surface step CH₂CC* + O* → CHCC* + OH* on the (211) face of iridium
functional: rev-vdW-DF2
remark: not checked against measurements
reaction energy E_rxn, non-interacting separate adsorbates: 0.62 eV

reaction BI* + H* → HI* + B* on Mo(321)
functional: RPBE//rev-vdW-DF2
remark: not checked against measurements
reaction energy E_rxn, non-interacting separate adsorbates: 1.03 eV

reaction CO* → C* + O* on Si-terminated C49-TiSi2(021) (axes a < c < b)
functional: RPBE//rev-vdW-DF2
remark: not checked against measurements
reaction energy E_rxn, non-interacting separate adsorbates: -1.28 eV

NH₃* → NH₂* + H* on Ru(101̄1)
functional: rev-vdW-DF2
remark: not checked against measurements
reaction energy E_rxn, non-interacting separate adsorbates: -0.46 eV

bare W(110), reaction HfCl4 → HfCl3* + Cl* at a full inhibitor layer of 3-hexyne (bound by hexyne → C6H9* + ½ H2; 3.4 per nm²), less one molecule per cell,, 1.48 nm² cell
functional: optB88-vdW//r2SCAN+rVV10
remark: not checked against measurements
energy of the adsorbed products relative to the separated reactants: -1.71 eV

reaction Rh(Cp)* + O* → Rh(cyclo[CCHCHCHCH])* + OH* on Rh(111)
functional: r2SCAN+rVV10//rev-vdW-DF2
remark: this method puts whole depositions too far uphill; the slab's lower magnetic state isn't used
reaction energy E_rxn, non-interacting separate adsorbates: 0.05 eV

elementary step SiH₃N(CH₃)₂* + * → SiH₂N(CH₃)₂* + H* on Mo₃Si(110) with Si termination
functional: RPBE//rev-vdW-DF2
remark: not checked against measurements
reaction energy E_rxn, non-interacting separate adsorbates: 0.28 eV

borophosphosilicate glass (Si₂₈B₆P₄O₇₅, B:P:Si = 3:2:14), reaction Si-O + H2 → Si-H + H-O of one molecule with one Si-O bond, breaking one 1.62 Å bond picked to give a low-energy product, where the target Si has 4 bonds to O and the outgoing O has 1 to B and 1 to Si, meeting at 121°
functional: r2SCAN+rVV10
remark: this method missed its lab check on reaction energies; the glass is a bond-switching model; other bonds change too; includes a lasting rearrangement of the glass
reaction energy relative to the gas-phase molecule and the pristine glass (negative = exothermic): 0.49 eV

reaction SiHI* → SiH* + I* on Si-terminated ZrSi2(021) (axes c < a < b)
functional: RPBE//rev-vdW-DF2
remark: not checked against measurements
reaction energy E_rxn, non-interacting separate adsorbates: -0.75 eV

reaction Ni(CH2CHCH2)(Cp)* → Ni(cyclo[CCHCHCHCH])(CH2CHCH2)* + H* on Ni(111)
functional: rev-vdW-DF2
remark: this method puts whole depositions too far uphill
reaction energy E_rxn, non-interacting separate adsorbates: -1.73 eV

a-Si₂N₂O surface with 1.7 NH₂ nm⁻², 3.4 OH nm⁻² and 3.4 NH nm⁻², reaction O-H* + Ru(EtCp)2 → O-Ru(EtCp)* + EtCpH (Ru(EtCp)2 = bis(ethylcyclopentadienyl)ruthenium), slab cell with a surface area of 1.18 nm²
functional: ωB97M-V//r2SCAN+rVV10
remark: not checked against measurements; its edge-sharing tetrahedra may be unusually reactive; one patch of a glass that a learned potential made; the slab has a lower form
energy of the adsorbed products relative to the separated reactants: 0.67 eV
ΔE_rxn (separated reactants → separated products): 2.19 eV
net reaction energy with reactants and products at infinite separation and the surface annealed: 2.10 eV
energy of desorption of the volatile product: 1.52 eV

Si₃₂P₄O₇₄ model of phosphosilicate glass with one phosphorus atom per eight silicon atoms, reaction P=O + H2O → P(OH)-OH of one molecule with one P=O bond, at one 1.46 Å bond picked as typical, with the attacked P bonded to 4 O, and the double bond's O to 1 P
functional: r2SCAN on r2SCAN+rVV10 geometries
remark: the same calculation in r2SCAN+rVV10 missed its lab check on reaction energies; the glass is a bond-switching model
reaction energy relative to the gas-phase molecule and the pristine glass (negative = exothermic): 0.51 eV

adsorbate-free m-HfO₂(1̄11), etch step SF4(g) → F (on 1 Hf) + SF3 (on 2 Hf and 1 O) (SF4 breaking its S-F bond), A = 1.31 nm² per surface cell
functional: rev-vdW-DF2//r2SCAN+rVV10
remark: not checked against measurements
E(product) − E(separated reactants): -2.61 eV

the reaction Mo(NH)Cl4* + H* → Mo(NH)Cl3* + HCl* on Mo/N-terminated β-Mo2N(001)
functional: rev-vdW-DF2
remark: this method puts whole depositions too far uphill; the program warned about an electronic state
reaction energy E_rxn, non-interacting separate adsorbates: 1.27 eV

the reaction CH3CH2CH2C* → CH3CH2CHC* + H* on Co/Si-terminated CoSi(100)
functional: r2SCAN+rVV10//rev-vdW-DF2
remark: not checked against measurements; the slab's lower magnetic state isn't used
reaction energy E_rxn, non-interacting separate adsorbates: 0.50 eV

a-WO₃ with 4.1 OH/nm² (W native oxide model), reaction SiMe3(NMe2) → SiC5H15N(H)* (in which the surface's O-H bond parts, with what it took from the surface in brackets; SiMe3(NMe2) = (dimethylamino)trimethylsilane), slab cell with a surface area of 1.46 nm²
functional: r2SCAN+rVV10
remark: not checked against measurements; one patch of a glass that a learned potential made
energy of the adsorbed products relative to the separated reactants: -1.69 eV